First-principles data

CsRbPtH2 (space group R3m)
functional: MACE-MPA-0+D3(BJ) (machine-learned potential)
V/N: 29.0 A^3/atom